Calculations on cesium copper nickel chloride (Cs₂CuNiCl₆) in I4/mmm, No. 139 with HSE06 yield a computed bandgap of 2.37 eV. With r2SCAN+rVV10, we obtain for the 121Sb Mössbauer spectrum of Ba6BiSb2P in P21/c an antimony isomer shift referenced to InSb of 0.86 mm/s, an eQV_zz(Sb) of 2.87 mm/s, a Vzz at the Sb nucleus of -6.55 ×10²¹ V/m² and a ηQ(Sb) of 0.62. Calculations on MnRh6Ir in P4/mmm with r2SCAN yield an atomic volume of 13.8 A^3/atom. Calculations on Pd3PtS4 in P42/m with r2SCAN with spin–orbit coupling yield a magnitude of the valence-band spin splitting of 0.00 meV, a valence-band spin-splitting coefficient α of 0.00 eV Å, a spin-orbit-induced spin splitting in the conduction band of 0.00 meV and a k-linear conduction-band spin-splitting coefficient of 0.00 eV Å. Calculations on lanthanum scandium neptunium oxide (LaScNpO₆) in P-31c, No. 163 with HSE06 yield a computed bandgap of 3.87 eV. Calculations on tin tungstate in Cmmm, No. 65 with HSE06 yield a computed bandgap of 1.20 eV. When SnWO4 (β, P213) is measured, the optical gap is 2.91 eV (powder, microcubes). With r2SCAN, we obtain for the Sc-Rh-Au compound Sc₆Rh₅Au in Cmmm, No. 65 a width of the photon-energy range with hyperbolic dispersion of 0.00 eV and an average interband dielectric loss factor ε″ over the 800–2500 nm band of 31. Calculations on the Ag-Zn-Ga compound Ag₃Zn₇Ga₂ in P2/m, No. 10 with r2SCAN yield a volume-normalised absorption cross-section of a small spherical particle in water over 400–700 nm of 7.3 μm²/μm³ and a volume-normalised absorption cross-section of a small spherical particle in water over 700–1350 nm of 2.0 μm²/μm³. Calculations on sodium platinum arsenide (Na₆PtAs₂) in R-3m, No. 166 with r2SCAN yield an atomic volume of 22.6 A^3/atom. With HSE06, we obtain for cesium copper technetium bromide (CsCu₂TcBr₈) in C2/m, No. 12 a computed direct band gap of 0.32 eV. Calculations on Y4OsCl4 in C2/c with r2SCAN+rVV10 yield an atomic volume of 25.9 A^3/atom. Calculations on barium calcium selenide (BaCa₃Se₄) in P4/mmm, No. 123 with r2SCAN+rVV10 yield a shear modulus of elasticity of 30.9 GPa, an E-modulus of 76.4 GPa, a Poisson's ratio of 0.24, a density of 4.13 g/cc, a hydrostatic bulk modulus of 48.5 GPa and a universal elastic anisotropy index of 0.64. With r2SCAN, we obtain for Sn₃B₃O₇F in Pna2₁, No. 33 a distance between the nearest boron and oxygen atoms of 1.35 angstrom, a distance between the nearest tin and fluorine atoms of 2.07 angstrom and a distance between the nearest tin and oxygen atoms of 2.10 angstrom. With r2SCAN, we obtain for La4AuO7 in C2/m a daylight transmittance of a 10 nm film of 94 %, a width of the photon-energy range with hyperbolic dispersion of 1.36 eV and an average interband dielectric loss factor ε″ over the 800–2500 nm band of 0.00. With r2SCAN+rVV10, we obtain for AlPoAt in P2₁/c, No. 14 a mean atoms-in-molecules (AIM) basin volume for Al of 10.2 Å^3, a mean atoms-in-molecules (AIM) basin volume for Po of 50.3 Å^3 and a mean atoms-in-molecules (AIM) basin volume for At of 55.2 Å^3. With r2SCAN+rVV10, we obtain for the Rb-Na-Au-Bi compound Rb₃NaAu₂Bi₂ in Pm, No. 6 a hole mass mh at 2 degrees from [101] of 1.2 m0, a hole effective mass along the b axis of 1.6 m0 and a hole mass mh at 9 degrees from [10−1] of 3.0 m0.